DFT results

formula, space group, system, theory, result
(110)-oriented tetragonal WSi2 surface, -, -, "learned potential, on a structure that it relaxed and DFT didn't", "adsorption energy of N by a learned potential, which relaxed the structure -1.03 eV; adsorption energy of O by a learned potential, which relaxed the structure -0.73 eV; adsorption energy of N less that of O by a learned potential, which relaxed the structure -0.30 eV"
(111)-oriented Ir3Ga surface, Pm-3m, -, "learned potential, on a structure that it relaxed and DFT didn't", "adsorption energy of N by a learned potential, which relaxed the structure -0.66 eV; adsorption energy of O by a learned potential, which relaxed the structure 0.44 eV; adsorption energy of N less that of O by a learned potential, which relaxed the structure -1.10 eV"
Ru2VGe, Fm-3m, (210) surface, "learned potential, on a structure that it relaxed and DFT didn't", "adsorption energy of N by a learned potential, which relaxed the structure -0.84 eV; adsorption energy of O by a learned potential, which relaxed the structure -0.98 eV; adsorption energy of N less that of O by a learned potential, which relaxed the structure 0.14 eV"
ZrBeSi, P63/mmc, (10-12) surface, "PET-MAD, on a structure that it relaxed and DFT didn't", "adsorption energy of N by a learned potential, which relaxed the structure -2.34 eV"
(001)-oriented Rh2Pt2Au surface, I4/mmm, -, "learned potential, on a structure that it relaxed and DFT didn't", "adsorption energy of N by a learned potential, which relaxed the structure 1.96 eV; adsorption energy of O by a learned potential, which relaxed the structure 2.52 eV; adsorption energy of N less that of O by a learned potential, which relaxed the structure -0.57 eV"
ZrReSi, P-62m, (11-21) surface, "learned potential, on a structure that it relaxed and DFT didn't", "adsorption energy of N by a learned potential, which relaxed the structure -1.91 eV"
(0001)-oriented MAX-phase Hf2SnN surface, -, -, "learned potential, on a structure that it relaxed and DFT didn't", "adsorption energy of N by a learned potential, which relaxed the structure -2.98 eV"
ScNiC2, P4/nmm, (111) surface, "learned potential, on a structure that it relaxed and DFT didn't", "adsorption energy of N by a learned potential, which relaxed the structure 0.23 eV; adsorption energy of O by a learned potential, which relaxed the structure -0.56 eV; adsorption energy of N less that of O by a learned potential, which relaxed the structure 0.79 eV"